Computed values

## bare (100) face of TiN, reaction MoCl5 → MoCl4* + Cl* at a full inhibitor layer of trimethoxy(phenyl)silane (bound by SiPh(OMe)3 → SiC8H11O2* + CH3O*; 1.1 per nm²), 1.78 nm² surface unit cell
r²SCAN+rVV10 results
remark: its electronic state is in doubt
Bader charge of the reacting Ti atom at the transition state: 1.77 e
Bader charge of the reacting Mo atom at the transition state: 1.32 e
Bader charge of the reacting Cl atom at the transition state: -0.69 e